First-principles data

Task: estimate the VASP (HSE06 single points, Freysoldt) result for fourfold-coordinated vacancy adjacent to La in HfO2 at Δμ(O) = −4 eV.
Answer: depth of the first electron 2.13 eV and relaxation energy of the first electron 1.17 eV

Q: What does our DFT code (r²SCAN, Freysoldt) give for fourfold-coordinated vacancy adjacent to Zr in Y2O3 at Δμ(O) = −4 eV?
A: The depth of the first electron is 2.62 eV, the relaxation energy of the first electron is 1.01 eV, the correlation energy U is 0.919 eV and the binding energy is -0.552 eV.